DFT results

Hf2PtSe4Te2, Bi substituting for Te (next to 2 Hf and 1 Pt) in a sheet, 1 in 10
functional: HSE06 hybrid DFT
remark: doubtful: the run may have ended in a false, metastable or unconverged electronic or spin state
work function: 4.45 eV

intermetallic TaWMo3 [I4mm, no. 107], zirconium substituting for tungsten (Zr_W), 1 out of 5
functional: DFT (PBEsol)
substitution energy: -0.01 eV

Ag2RuBr6 [R-3], sheet, 1 layer
functional: HSE06+D3(BJ)
largest spin moment on one atom: 1.637 μB

SrRuIrSi2 [I-4m2], Ag substituting for Ru, 1 in 5
functional: r2SCAN meta-GGA
lattice constant a: 4.165 Å
lattice constant c: 10.47 Å
mean distance from the doped site to its 4 nearest neighbours: 2.539 Å
change in volume per atom: 0.404 %

(100)-oriented intermetallic CoAu2Zn5 surface [I4/mmm, no. 139], 9.8 Å thick
functional: HSEsol
remark: doubtful: it includes the strain energy of another functional's geometry
surface energy: 1.38 J/m2

(001)-oriented intermetallic SrLaCo surface [Cmcm, no. 63], 9.8 Å thick
functional: DFT (PBEsol)
work function: 2.31 eV

intermetallic HfZr3Zn8 [P3m1, no. 156], neutral zinc vacancy (V_Zn) (site 2 of 4), 36 atoms per supercell, pure elements as reference
functional: PET-MAD-S 1.6 (machine-learned potential)
formation energy: 2.31 eV

NaAlSe2 (sodium aluminum selenide) [C2/m, no. 12], (001) face, 16.9 Å thick
functional: PET-MAD-S 1.6 (machine-learned potential)
surface energy: 0.48 J/m2

FrKI2 (francium potassium iodide) [R-3m, no. 166]
functional: DFT (PBEsol)
elastic Debye temperature: 97.32 K

Ni5Zn2As [I4/mmm], (100) surface, 9.0 Å film
functional: DFT-LDA
remark: doubtful: it includes the strain energy of another functional's geometry
surface energy: 2.12 J/m2

(110)-oriented ScSbSe surface [P4/nmm, no. 129], 8.0 Å thick
functional: r²SCAN+rVV10
surface energy: 0.66 J/m2

intermetallic Ru5Rh [C2/m, no. 12]
functional: DFT (PBEsol)
density of states within about 0.4 eV of the Fermi level: 0.843 states/eV per atom

Cs2Mn3Se4 (cesium manganese selenide) [Ibam, no. 72], iron substituting for manganese (Fe_Mn) (site 1 of 2), 1 out of 12
functional: HSE06 hybrid DFT
remark: not the ground state
substitution energy: 0.77 eV

MgCd2Hg2Te5 (magnesium cadmium mercury telluride) [R3m, no. 160], (11-20) face, 4.6 Å thick
functional: r²SCAN+D4
remark: doubtful: it includes the strain energy of another functional's geometry
surface energy: 0.27 J/m2

PtI3 (platinum iodide) [P321, no. 150]
functional: MACE-MPA-0 (machine-learned potential)
volume: 33.9 Å³/atom

RbCl3 (rubidium chloride) [R-3m, no. 166]
functional: PBEsol+D3
elastic constant C11: 12.13 GPa
elastic constant C12: 9.55 GPa
elastic constant C13: 8.38 GPa
elastic constant C33: 13.89 GPa
elastic constant C44: -1.63 GPa

intermetallic FePt3Ga [C2/c, no. 15]
functional: DFT (PBEsol)
magnetic moment: 0.71 μB/atom

RhNiCu6 [P4/mmm], Ag substituting for Cu (next to 8 Cu and 4 Rh), 1 in 24
functional: DFT (PBEsol)
substitution energy: 0.65 eV

beta-Ga2O3 [C2/m], Zr substituting for Ga (4-fold site), 1 in 12
functional: HSE06 hybrid DFT
calculated widest gap near the Fermi level: 3.813 eV
calculated gap between filled and empty levels: 0.000 eV
measured: undoped Ga2O3 (C2/m): band gap = 4.9 eV (bulk)

intermetallic Pd2Al [Pnma, no. 62], manganese substituting for aluminum (Mn_Al), 1 out of 8
functional: v2-sregTM
density of states within about 0.4 eV of the Fermi level: 0.367 states/eV per atom
spin polarisation near the Fermi level: 0.43 %
net spin moment of the cell: 4.375 μB
largest spin moment on one atom: 3.903 μB

Ta19MoNb4C12 [P3m1]
functional: r²SCAN+D3(BJ)-ATM
density of states within about 0.4 eV of the Fermi level: 0.284 states/eV per atom

Cs3AlGa2Bi3H3 [R3, no. 146]
functional: DFT (PBEsol)
volume: 29.1 Å³/atom

UFe2P2 [I4/mmm]
functional: TM
remark: doubtful: the cells may be in different spin or electronic states, so their differences needn't come from the stated change
density of states within about 0.4 eV of the Fermi level: 1.013 states/eV per atom

LaAg8Te6 [R-3], (10-11) surface, 12.6 Å film
functional: HSE06 hybrid DFT
remark: doubtful: it includes the strain energy of another functional's geometry
surface energy: 0.26 J/m2

(001)-oriented MnP-type NiGe surface, 8.6 Å thick
functional: DFT (PBEsol)
surface energy: 1.69 J/m2

KLiMgO2 (potassium lithium magnesium oxide) [C2/m, no. 12], beryllium substituting for lithium (Be_Li), 1 out of 6
functional: r2SCAN meta-GGA
lattice constant a: 10.72 Å
lattice constant b: 3.334 Å
lattice constant c: 8.360 Å
mean distance from the doped site to its 6 nearest neighbours: 1.911 Å
change in volume per atom: 2.926 %

intermetallic Y2PtAl [P4/mmm, no. 123]
functional: BLYP
density of states within about 0.4 eV of the Fermi level: 0.518 states/eV per atom

intermetallic W3MoCu2Al10 [P4/mmm, no. 123], lead substituting for aluminum (Pb_Al) (next to 6 Al, 2 Cu, 1 Mo and 3 W), 1 out of 20
functional: HSE06 hybrid DFT
density of states within about 0.4 eV of the Fermi level: 0.125 states/eV per atom

(10-10)-oriented intermetallic Ca4Mg3 surface [R-3, no. 148], 8.6 Å thick
functional: HSEsol
calculated band gap: 0.00 eV

Sb4Te3 [R-3m, no. 166], manganese substituting for antimony (Mn_Sb) (site 4 of 4), dopant: Mn, 12.5%
functional: rVV10
remark: doubtful: the moment doesn't fit the electron count, so bands are partly filled on this k-mesh
net spin moment of the cell: 4.379 μB
largest spin moment on one atom: 4.070 μB

Hf6ZrCN6 [Cm, no. 8], oxygen substituting for nitrogen (O_N) (site 2 of 6), 1 out of 18
functional: r2SCAN meta-GGA
lattice constant a: 5.578 Å
lattice constant b: 3.222 Å
lattice constant c: 18.49 Å
mean distance from the doped site to its 6 nearest neighbours: 2.362 Å
change in volume per atom: 0.153 %

Sr2VPO7 [Cm, no. 8], lanthanum substituting for strontium (La_Sr), 1 out of 6
functional: HSE06 hybrid DFT
substitution energy: -0.89 eV